formula, symmetry, system, theory, remark, result
Al2O3, R-3c, "corundum-type structure, in tension along [10-11], other stresses relaxed", DFT-r2SCAN, -, energy relative to the unstrained structure at 13.9% tensile strain 149.1 meV per atom; energy relative to the unstrained structure at 15% tensile strain 166.3 meV per atom; energy relative to the unstrained structure at 16.2% tensile strain 186.2 meV per atom; energy relative to the unstrained structure at 17.5% tensile strain 205.3 meV per atom
aluminum vacancy at the calcium-terminated (100) face of Al₂Ca in the C15 structure, -, most stable bulk-truncated termination, DFT-PBEsol, the same calculation in r2SCAN missed its lab check on pure metals' adatoms; its lowest form is Ca vacancy plus Ca on Al's site; this ideal face wouldn't be stable in equilibrium, "activation energy for migration along the faster of two orthogonal surface axes 0.74 eV; activation energy of diffusion, formation plus migration (along the faster of two perpendicular surface axes, stoichiometric crystal at 300 °C) 1.15 eV; migration barrier counted from the lowest metastable state on its path (along the faster of two perpendicular surface axes) 0.62 eV; barrier height for defect migration along the slower of two perpendicular surface axes 1.68 eV; activation energy of diffusion, formation plus migration (along the slower of two perpendicular surface axes, stoichiometric crystal at 300 °C) 2.09 eV; migration barrier counted from the lowest metastable state on its path (along the slower of two perpendicular surface axes) 1.56 eV"
MoCl₅* + AlH₃* → AlH₃Cl* + MoCl₄* on Mo(110), -, -, harmonic transition-state theory on rev-vdW-DF2, "this method missed its lab check on barriers; only an estimate, as no saddle converged", "common logarithm of the rate constant of the forward reaction in s⁻¹ per site, at 200 °C and unit coverages 7.4; common logarithm of the rate constant of the forward reaction in s⁻¹ per site, at 300 °C and unit coverages 8.3; common logarithm of the rate constant of the forward reaction in s⁻¹ per site, at 400 °C and unit coverages 9.0"
monoclinic HfO2, P21/c, "Ti on Hf's site next to interstitial O, charge +2, C1 symmetry, local vibrational mode: the only one", DFT-r2SCAN, "its lab check passed, but had no case like this; may lie within the host's longitudinal optical band", harmonic wavenumber 852 cm-1; ω_harm (¹⁶O→¹⁸O at defect O) 829 cm-1
orthorhombic Hf0.5Zr0.5O2 between TiN(111) electrodes with 5.6 more O per nm², -, N atom (bonded to 6 Ti at 2.14 to 2.19 Å; 3.5 Å into the electrode from the electrode's outer plane that the polarization points towards) in a stack, LAK ΔSCF on r²SCAN geometries, atoms' shifts narrowly missed their lab check; one small model of the interface; the oxide has a head-to-head domain wall, "N 1s CEBE (zero at EF, scale calibrated to one measured line) 396.91 eV; N 1s core-level shift relative to the mean binding energy inside the electrode 0.01 eV"
bare Ru(0001), -, "C atom (in C6H14N; bonded to 3 H and C; one of 4 alike) of the adsorbed product of the step SiH3(NiPr2) → SiH3* + NiPr2*, coverage 0.99 per nm²", r²SCAN+rVV10, the product may have lower forms, internuclear distance of the carbon-hydrogen bond 1.09 Å; carbon–carbon bond length 1.53 Å; Δz above the uppermost heavy atom of the adsorbate-free surface 4.1 Å
LaNiSn₂, Cmcm, "r²SCAN geometry, a < c < b setting", DFT-PBEsol, -, average Fermi velocity 5.47 ×10⁵ m/s
"hydroxylated monoclinic ZrO2(-111), with 4.5 bridging OH per nm²", -, "surface Zr atom (bonded to 6 O, and to O of the adsorbate; 1.7 Å below the adsorbate-free surface's top heavy atom) beside reacted BuPO3H2 (split into C4H10O3P (on Zr) and H (on O)), coverage 0.75 per nm²", HSE06 ΔSCF on r²SCAN+rVV10 geometries, "its lab check passed, but had no case like this; its calibration, in a metal, may not carry over; other products may be lower; less sure for a transition metal in a compound", "EB(Zr 3d5/2) (adsorbate-free surface E_vac = 0, calibrated to one experimental line) 186.24 eV"
W(110) (clean surface), -, "Si atom (in C5H16NSi2; bonded to N and 2 C, and to 2 W of the surface) of reacted SiMe3(NHSiMe3) (split into C5H16NSi2 (on W) and CH3 (on W)), surface concentration Γ = 0.88 nm⁻²", PBEsol ΔSCF on r²SCAN+rVV10 geometries, "its lab check passed, but had no case like this; other products may be lower", silicon 2p3/2 electron binding energy below the Fermi level after calibration against a single experimental peak 100.31 eV
[Cu(C₂H₂N₃)(H₂O)₅]⁺ dissolved in water, -, "octahedral, doublet, ligand bound by 1 ring N; ligand, in any protonation state: 1,2,4-triazole", B3LYP-D4/C-PCM with no outer waters, -, highest vibrational wavenumber in the harmonic approximation 3842 cm-1
gas-phase dissociative electron attachment e⁻ + Htfac → CH3C(O)CHC(CF2)OH⁻ + F, -, parent molecule: trifluoroacetylacetone (enol), PBE0-D3(BJ)//ωB97X-D3(BJ), not checked against measurements, reaction threshold energy from thermochemistry at 0 K 2.75 eV
an O vacancy with added F near the interface of amorphous SiO2 on amorphous InGaZnO4 (model 2), -, 5.7 Å into the amorphous SiO2 from interface 1, DFT-r2SCAN, one site in one model; not checked against measurements, "E_bind (> 0 if bound) relative to interstitial F 5.4 Å into amorphous SiO₂, EF at VBM (a-InGaZnO₄) 3.52 eV; binding energy versus interstitial F 5.4 Å into amorphous SiO₂, positive if bound, EF at the center of the a-InGaZnO₄ band gap 4.28 eV; fluorine binding energy with respect to interstitial F 5.4 Å into amorphous SiO₂ (positive = bound), Fermi level at the conduction-band minimum of amorphous InGaZnO₄ 3.23 eV"
a-TiO₂ (4.1 OH/nm²), -, "reaction C3H9OSi* + H2O → C3H10OSi + OH* at a full inhibitor layer of (dimethylamino)trimethylsilane (bound by SiMe3(NMe2) + H* → SiC3H9* + C2H7N; 3.4 per nm²), 10 Pa gas pressure, 1.46 nm² cell", transition-state theory on rev-vdW-DF2//r²SCAN+rVV10, r2SCAN+rVV10 missed its lab check on layers' densities and losses; one patch of a glass that a learned potential made, "Arrhenius activation energy Ea with the adsorbed state as initial state, T = 250 °C 0.67 eV; log10 of the first-order rate constant for reaction of the adsorbed species, in s⁻¹, at 250 °C 4.9; log10(k_−1/s⁻¹) for the reverse step at 250 °C 12.9; lg of the reactive collision probability at the surface at 250 °C -7.5"
the gas-phase reaction Zn(NEt2)2 → Zn(NHEt)(NEt2) + C2H4, -, -, ωB97M(2)//PBE0-D3(BJ), not checked against measurements, one-step activation enthalpy at 298 K 267.7 kJ mol⁻¹
Σ7 (21-30) twin boundary in WC-type TaN, -, -, r²SCAN + Landauer transport, "this method missed its lab check on pure metals' clean boundaries; may include another fault beside the boundary; a lower structure may exist; sensitive to the cell, as the crystal has few channels", "AR 355 fΩ m²; 1 − T̄ (T̄ = mean electron transmission probability) 92.5 %; area-normalised Landauer conductance, G/A 0.002609 ×10¹⁵ S/m²"
polar orthorhombic (Pca21) Hf0.5Zr0.5O2, -, "clamped to the polar phase's (111) plane at +1% biaxial strain, in its own lowest orientation, one quasi-random Hf16Zr16O64 cell", DFT (LDA), not checked against measurements, energy relative to the polar orthorhombic Pca2_1 film 0.0 meV per formula unit